| Formula | Space group | Functional | Formation energy [eV/atom] |
|---|---|---|---|
| BiSbTe<sub>3</sub> | Cm, monoclinic | PET-OMat-S+D3(BJ) (machine-learned potential) | -0.2 |
| Sb<sub>3</sub>Se<sub>2</sub>S | P-3m1, trigonal | LDA | -0.1 |